Computed values

With DFT-r2SCAN, we obtain for Ti3MoCo2Si2Ge [Amm2] a crystal density of 6.512 g/cc and a mean nearest-neighbour (NN) spacing of 2.433 angstrom.